Simulation summary

Task: estimate the GLLB-SC result for Ga2SeS (space group P-6m2).
Answer: hole effective mass (harmonic mean over directions) 0.432 m0

Q: What does PW91 give for NiAs2O6 (space group P-31m) (+1% biaxial strain in the (0001) plane)?
A: The total magnetic moment per atom is 0.2 μB/atom.